1. lithium-doped ZnO with a dopant concentration of 10^15 cm⁻³, grown at 800 °C with anion share 1 and a hydrogen partial pressure of 10^0 bar: r2SCAN (remark: hydrogen from H2 or its compound with the anion, whichever gives it the lower chemical potential) Fermi energy at 300 K 0.291 eV, acceptor depth 0.234 eV, base-10 logarithm of the equilibrium solubility in cm⁻³ 20.65, dopant supersaturation -1.77 eV